According to scalar-relativistic ωB97M-V, an isolated Sn⁰–I⁰ atom pair (zero of energy at infinitely separated atoms, lowest electronic state obtained) (remark: not checked against measurements) has an interaction energy (2.4 Å apart) of -2.305 eV.
At the scalar-relativistic MP2 level, an isolated Al⁰–Cd⁰ atom pair (zero of energy at infinitely separated atoms, lowest electronic state obtained) (remark: not checked against measurements) shows an interaction energy (0.2 Å apart) of 11146.3 eV, an interaction energy (0.25 Å apart) of 6849.6 eV, an interaction energy (0.3 Å apart) of 4530.5 eV, an interaction energy (0.35 Å apart) of 3161.6 eV, an interaction energy (0.4 Å apart) of 2244.0 eV and an interaction energy (0.45 Å apart) of 1610.1 eV.
According to scalar-relativistic PBE0, an isolated Xe⁰–Os⁰ atom pair (zero of energy at infinitely separated atoms, lowest electronic state obtained) (remark: not checked against measurements; lacks spin-orbit coupling, which matters here) has an interaction energy (3.25 Å apart) of 0.084 eV.
According to scalar-relativistic LDA, an isolated Ag⁰–Ba⁰ atom pair (zero of energy at infinitely separated atoms, lowest electronic state obtained) (remark: not checked against measurements) has an interaction energy (2.4 Å apart) of -1.262 eV and an interaction energy (2.6 Å apart) of -1.813 eV.
According to scalar-relativistic LDA, an isolated Si⁰–Sb⁰ atom pair (zero of energy at infinitely separated atoms, lowest electronic state obtained) (remark: not checked against measurements) has an interaction energy (1.3 Å apart) of 32.30 eV, an interaction energy (1.4 Å apart) of 20.64 eV, an interaction energy (1.5 Å apart) of 12.41 eV, an interaction energy (1.6 Å apart) of 6.610 eV, an interaction energy (1.8 Å apart) of -0.130 eV and an interaction energy (2 Å apart) of -2.968 eV.
According to scalar-relativistic PBE0, an isolated Ca⁰–Cs⁰ atom pair (zero of energy at infinitely separated atoms, lowest electronic state obtained) (remark: not checked against measurements) has an interaction energy (3.25 Å apart) of 0.524 eV, an interaction energy (3.5 Å apart) of 0.332 eV, an interaction energy (3.75 Å apart) of 0.070 eV and an interaction energy (4 Å apart) of -0.089 eV.
According to scalar-relativistic CCSD(T), an isolated pair of neutral Ar and Cd atoms (lowest electronic state found, relative to the separate atoms) (remark: not checked against measurements) has an interaction energy (0.3 Å apart) of 6071.8 eV, an interaction energy (0.35 Å apart) of 4146.1 eV, an interaction energy (0.4 Å apart) of 2900.8 eV, an interaction energy (0.5 Å apart) of 1561.3 eV, an interaction energy (0.6 Å apart) of 919.2 eV and an interaction energy (0.7 Å apart) of 545.9 eV.
According to scalar-relativistic MP2, an isolated Be⁰–Ir⁰ atom pair (zero of energy at infinitely separated atoms, lowest electronic state obtained) (remark: not checked against measurements; lacks spin-orbit coupling, which matters here; less sure, as one determinant describes the pair poorly) has an interaction energy (1.6 Å apart) of -1.978 eV.
According to scalar-relativistic r2SCAN, an isolated P⁰–Sn⁰ atom pair (zero of energy at infinitely separated atoms, lowest electronic state obtained) (remark: not checked against measurements) has an interaction energy (1.2 Å apart) of 50.79 eV, an interaction energy (1.3 Å apart) of 33.50 eV, an interaction energy (1.4 Å apart) of 21.55 eV, an interaction energy (1.5 Å apart) of 13.19 eV, an interaction energy (1.6 Å apart) of 7.357 eV and an interaction energy (1.8 Å apart) of 0.721 eV.
According to scalar-relativistic MP2, an isolated O⁰–Ca⁰ atom pair (zero of energy at infinitely separated atoms, lowest electronic state obtained) (remark: not checked against measurements) has an interaction energy (0.1 Å apart) of 11714.1 eV, an interaction energy (0.125 Å apart) of 8218.3 eV, an interaction energy (0.15 Å apart) of 6052.8 eV, an interaction energy (0.2 Å apart) of 3554.2 eV, an interaction energy (0.25 Å apart) of 2228.5 eV and an interaction energy (0.3 Å apart) of 1477.5 eV.
According to scalar-relativistic PBE0, an isolated B⁰–Hf⁰ atom pair (zero of energy at infinitely separated atoms, lowest electronic state obtained) (remark: not checked against measurements) has an interaction energy (0.45 Å apart) of 771.6 eV, an interaction energy (0.5 Å apart) of 561.1 eV and an interaction energy (0.6 Å apart) of 314.8 eV.
At the scalar-relativistic PBE0 level, an isolated P⁰–Re⁰ atom pair (zero of energy at infinitely separated atoms, lowest electronic state obtained) (remark: not checked against measurements) shows an interaction energy (0.25 Å apart) of 10420.9 eV, an interaction energy (0.3 Å apart) of 6641.9 eV, an interaction energy (0.35 Å apart) of 4448.2 eV, an interaction energy (0.4 Å apart) of 3089.6 eV, an interaction energy (0.45 Å apart) of 2187.7 eV and an interaction energy (0.5 Å apart) of 1573.0 eV.
At the scalar-relativistic MP2 level, an isolated pair of neutral Zn and Tl atoms (lowest electronic state found, relative to the separate atoms) (remark: not checked against measurements) shows an interaction energy (0.8 Å apart) of 519.6 eV, an interaction energy (0.9 Å apart) of 323.0 eV and an interaction energy (1 Å apart) of 205.5 eV.
According to scalar-relativistic ωB97M-V, an isolated Cl⁰–Tc⁰ atom pair (zero of energy at infinitely separated atoms, lowest electronic state obtained) (remark: not checked against measurements) has an interaction energy (0.6 Å apart) of 768.4 eV, an interaction energy (0.7 Å apart) of 468.9 eV, an interaction energy (0.8 Å apart) of 291.7 eV, an interaction energy (0.9 Å apart) of 178.4 eV, an interaction energy (1 Å apart) of 109.7 eV and an interaction energy (1.1 Å apart) of 69.18 eV.
According to scalar-relativistic LDA, an isolated Mn⁰–Cd⁰ atom pair (zero of energy at infinitely separated atoms, lowest electronic state obtained) (remark: not checked against measurements) has an interaction energy (0.7 Å apart) of 576.5 eV, an interaction energy (0.8 Å apart) of 341.8 eV, an interaction energy (0.9 Å apart) of 213.5 eV, an interaction energy (1 Å apart) of 138.1 eV, an interaction energy (1.1 Å apart) of 91.27 eV and an interaction energy (1.2 Å apart) of 60.30 eV.
At the scalar-relativistic LDA level, an isolated Ni⁰–Ge⁰ atom pair (zero of energy at infinitely separated atoms, lowest electronic state obtained) (remark: not checked against measurements) shows an interaction energy (0.25 Å apart) of 9253.3 eV, an interaction energy (0.3 Å apart) of 6043.4 eV, an interaction energy (0.35 Å apart) of 4088.4 eV, an interaction energy (0.4 Å apart) of 2751.2 eV, an interaction energy (0.45 Å apart) of 1912.3 eV and an interaction energy (0.5 Å apart) of 1375.5 eV.
According to scalar-relativistic MP2, an isolated Y⁰–Bi⁰ atom pair (zero of energy at infinitely separated atoms, lowest electronic state obtained) (remark: not checked against measurements) has an interaction energy (0.5 Å apart) of 3781.7 eV, an interaction energy (0.6 Å apart) of 2092.8 eV, an interaction energy (0.7 Å apart) of 1237.4 eV, an interaction energy (0.8 Å apart) of 750.0 eV, an interaction energy (0.9 Å apart) of 465.7 eV and an interaction energy (1 Å apart) of 298.9 eV.
At the scalar-relativistic PBE0 level, an isolated Ag⁰–Tl⁰ atom pair (zero of energy at infinitely separated atoms, lowest electronic state obtained) (remark: not checked against measurements) shows an interaction energy (0.9 Å apart) of 500.8 eV, an interaction energy (1 Å apart) of 320.5 eV and an interaction energy (1.1 Å apart) of 207.9 eV.
According to scalar-relativistic LDA, an isolated B⁰–K⁰ atom pair (zero of energy at infinitely separated atoms, lowest electronic state obtained) (remark: not checked against measurements) has an interaction energy (0.07 Å apart) of 12155.3 eV, an interaction energy (0.1 Å apart) of 7198.8 eV, an interaction energy (0.125 Å apart) of 5072.2 eV, an interaction energy (0.15 Å apart) of 3764.9 eV, an interaction energy (0.2 Å apart) of 2281.3 eV and an interaction energy (0.25 Å apart) of 1474.0 eV.
At the scalar-relativistic Hartree-Fock level, an isolated pair of neutral Mg and Ag atoms (lowest electronic state found, relative to the separate atoms) (remark: not checked against measurements) shows an interaction energy (1.8 Å apart) of 3.740 eV, an interaction energy (2 Å apart) of 1.651 eV, an interaction energy (2.2 Å apart) of 0.616 eV and an interaction energy (2.4 Å apart) of 0.118 eV.
According to scalar-relativistic MP2, an isolated Na⁰–Cu⁰ atom pair (zero of energy at infinitely separated atoms, lowest electronic state obtained) (remark: not checked against measurements) has an interaction energy (0.15 Å apart) of 10728.5 eV, an interaction energy (0.2 Å apart) of 6124.7 eV, an interaction energy (0.25 Å apart) of 3897.8 eV, an interaction energy (0.3 Å apart) of 2580.7 eV, an interaction energy (0.35 Å apart) of 1732.7 eV and an interaction energy (0.4 Å apart) of 1199.4 eV.
According to scalar-relativistic Hartree-Fock, an isolated pair of neutral Nb and Hf atoms (lowest electronic state found, relative to the separate atoms) (remark: not checked against measurements) has an interaction energy (0.35 Å apart) of 9918.4 eV, an interaction energy (0.4 Å apart) of 6801.3 eV, an interaction energy (0.45 Å apart) of 4776.3 eV, an interaction energy (0.5 Å apart) of 3369.3 eV, an interaction energy (0.6 Å apart) of 1758.3 eV and an interaction energy (0.7 Å apart) of 997.0 eV.
At the scalar-relativistic r2SCAN level, an isolated Ti⁰–Mo⁰ atom pair (zero of energy at infinitely separated atoms, lowest electronic state obtained) (remark: not checked against measurements) shows an interaction energy (0.25 Å apart) of 9598.6 eV, an interaction energy (0.3 Å apart) of 6388.6 eV, an interaction energy (0.35 Å apart) of 4301.9 eV, an interaction energy (0.4 Å apart) of 2980.5 eV, an interaction energy (0.45 Å apart) of 2140.6 eV and an interaction energy (0.5 Å apart) of 1573.9 eV.
According to scalar-relativistic CCSD(T), an isolated Na⁰–Au⁰ atom pair (zero of energy at infinitely separated atoms, lowest electronic state obtained) (remark: not checked against measurements; less sure, as one determinant describes the pair poorly) has an interaction energy (1.3 Å apart) of 28.65 eV.
At the scalar-relativistic PBE0 level, an isolated Na⁰–Bi⁰ atom pair (zero of energy at infinitely separated atoms, lowest electronic state obtained) (remark: not checked against measurements) shows an interaction energy (0.25 Å apart) of 8709.7 eV, an interaction energy (0.3 Å apart) of 5609.7 eV, an interaction energy (0.35 Å apart) of 3795.8 eV, an interaction energy (0.4 Å apart) of 2663.9 eV, an interaction energy (0.45 Å apart) of 1912.8 eV and an interaction energy (0.5 Å apart) of 1396.5 eV.
At the scalar-relativistic CCSD(T) level, an isolated pair of neutral Si and Tl atoms (lowest electronic state found, relative to the separate atoms) (remark: not checked against measurements; lacks spin-orbit coupling, which matters here) shows an interaction energy (1 Å apart) of 137.4 eV, an interaction energy (1.1 Å apart) of 87.71 eV, an interaction energy (1.2 Å apart) of 56.95 eV, an interaction energy (1.3 Å apart) of 37.38 eV, an interaction energy (1.4 Å apart) of 24.58 eV and an interaction energy (1.5 Å apart) of 16.03 eV.
According to scalar-relativistic PBE0, an isolated He⁰–Ar⁰ atom pair (zero of energy at infinitely separated atoms, lowest electronic state obtained) (remark: the same calculation in r2SCAN missed its lab check on noble gases' repulsion below 80 eV) has an interaction energy (2 Å apart) of 0.604 eV, an interaction energy (2.2 Å apart) of 0.274 eV, an interaction energy (2.4 Å apart) of 0.119 eV, an interaction energy (2.6 Å apart) of 0.049 eV and an interaction energy (2.8 Å apart) of 0.017 eV.
According to scalar-relativistic CCSD(T), an isolated pair of neutral Ti and Se atoms (lowest electronic state found, relative to the separate atoms) (remark: not checked against measurements) has an interaction energy (0.25 Å apart) of 8070.3 eV, an interaction energy (0.3 Å apart) of 5256.8 eV, an interaction energy (0.35 Å apart) of 3630.3 eV, an interaction energy (0.4 Å apart) of 2564.9 eV, an interaction energy (0.45 Å apart) of 1787.9 eV and an interaction energy (0.5 Å apart) of 1280.2 eV.
At the scalar-relativistic r2SCAN level, an isolated pair of neutral Ti and As atoms (lowest electronic state found, relative to the separate atoms) (remark: not checked against measurements; r2SCAN's free Ti atom has a configuration that isn't the lowest in CCSD(T)) shows an interaction energy (0.9 Å apart) of 168.7 eV, an interaction energy (1 Å apart) of 107.6 eV, an interaction energy (1.1 Å apart) of 68.10 eV, an interaction energy (1.2 Å apart) of 43.37 eV, an interaction energy (1.3 Å apart) of 27.64 eV and an interaction energy (1.4 Å apart) of 17.10 eV.
At the scalar-relativistic Hartree-Fock level, an isolated Ru⁰–Pb⁰ atom pair (zero of energy at infinitely separated atoms, lowest electronic state obtained) (remark: not checked against measurements) shows an interaction energy (0.4 Å apart) of 8122.7 eV, an interaction energy (0.45 Å apart) of 5673.4 eV, an interaction energy (0.5 Å apart) of 4082.1 eV, an interaction energy (0.6 Å apart) of 2269.6 eV, an interaction energy (0.7 Å apart) of 1317.4 eV and an interaction energy (0.8 Å apart) of 780.0 eV.
At the scalar-relativistic MP2 level, an isolated Zn⁰–Ir⁰ atom pair (zero of energy at infinitely separated atoms, lowest electronic state obtained) (remark: not checked against measurements; lacks spin-orbit coupling, which matters here) shows an interaction energy (2.2 Å apart) of -0.853 eV.
At the scalar-relativistic PBE0 level, an isolated Ne⁰–Rh⁰ atom pair (zero of energy at infinitely separated atoms, lowest electronic state obtained) (remark: not checked against measurements) shows an interaction energy (1.8 Å apart) of 2.096 eV, an interaction energy (2 Å apart) of 1.070 eV, an interaction energy (2.2 Å apart) of 0.516 eV, an interaction energy (2.4 Å apart) of 0.262 eV, an interaction energy (2.6 Å apart) of 0.138 eV and an interaction energy (2.8 Å apart) of 0.072 eV.